First-principles data

With ωB97X-D3(BJ), we obtain for gaseous Nb(O)Et3 (name: triethyloxoniobium) a Hirshfeld charge on Nb of 0.83 e, a Hirshfeld charge on O of -0.41 e and a Hirshfeld partial charge of each Et group of -0.15 e.